According to r²SCAN, Ag5Au2 in C2/m (+1% biaxial strain in the (100) plane) has an a-axis lattice constant of 4.986 Å, a b-axis lattice constant of 2.943 Å, a lattice parameter c of 16.80 Å, a volumetric mass density of 12.66 g/cc, a mean nearest-neighbour (NN) spacing of 2.895 Å and a shortest Au–neighbor distance in the first coordination shell of 2.895 Å.